Computed values

Ti3IrSi4 [Pm] (biaxially strained by +1% in the (001) plane) was studied in r2SCAN, where its DOS near EF (about ±0.2 eV) equals 0.476 states/eV per atom, its energy relative to the unstrained structure equals 2.112 meV/atom and its average in-plane stress (σxx + σyy)/2 (tensile > 0) equals 2.557 GPa.